| crystal | space group | method | calculated band gap [eV] |
|---|---|---|---|
| cubic YF3 | Fm-3m, #225 | r2SCAN meta-GGA | 6.5 |